First-principles data

Within PBEsol on r²SCAN+rVV10 geometries, Hf-doped 180° (110) domain wall (Hf on the Zr site) in the polar orthorhombic Pca2_1 phase of Hf₀.₅Zr₀.₅O₂ (with the tetragonal pattern reversed and the polar layers in register, cations ordered in planes that alternate along c, charge 0, defect at (0, 0.5, 0.5) of the non-polar parent's cell, one defect per 74 Å² of wall) (remark: not checked against measurements) is found to have a defect–domain-wall binding energy (positive = attractive) of 0.005 eV and an absolute value of the defect energy difference between the two domains of 0.000 eV.
Within PBEsol on r²SCAN+rVV10 geometries, the W_Nb defect at the (112̄0) 180° domain wall in R3c LiNbO₃ (the Y wall, charge +1, defect at (0.5, 0.5, 0.5) of the non-polar parent's rhombohedral cell, one defect per 82 Å² of wall) (remark: not checked against measurements; uncorrected for its images' field, which can attract the wall) is found to have a defect–domain-wall binding energy (positive = attractive) of 0.031 eV and an absolute value of the defect energy difference between the two domains of 0.002 eV.